Calculated properties

With r²SCAN on r²SCAN+rVV10 geometries, we obtain for the reaction In-O + H2 → In-H + H-O of one molecule with one In-O bond in amorphous In2O3 (at one 2.11 Å bond picked as typical, with the attacked In bonded to 5 O, and the leaving O to 4 In at angles of 99°, 117° and 126° to the bond) (remark: barely checked against measurements; a learned potential made the glass; other bonds change too; probably about 0.2 eV too low, to judge by coupled cluster on molecules; the search is unsure in glasses with a metal; reducing the cations instead may be far more favourable) a transition-state energy relative to the gas-phase molecule and pristine glass of 1.86 eV and an activation energy relative to the molecule's lowest-energy state next to the bond of 0.37 eV. With r²SCAN+rVV10, we obtain for the reaction O-Sn(NMe2)3* + H2 → O-SnH(NMe2)2* + HNMe2 (co-reactant's ligand exchange; following O-H* + Sn(NMe2)4 → O-Sn(NMe2)3* + HNMe2; the grafted Sn is bonded to one O of the surface) on α-cristobalite SiO2(101) with a single-silanol density of 4.9 nm⁻² (1.63 nm² cell) (remark: charges from the smooth valence density) an AIM charge of the reacting Sn atom in the transition structure of 2.12 e and an AIM charge of the reacting N atom in the transition structure of -1.18 e.